HSE predicts that Cu_Mg (site 2 of 2) in Mg₂Cd₃Zn₃S₈ [Pm] (1 in 4) (remark: doubtful: a hybrid seldom loses a moment, so this one has probably kept a false state from its start) has a calculated maximum gap around the Fermi energy of 2.513 eV, a calculated electronic gap between occupied and empty levels of 0.000 eV, a total spin moment per cell of 0.000 μ_B and a largest on-site spin moment of 0.000 μ_B.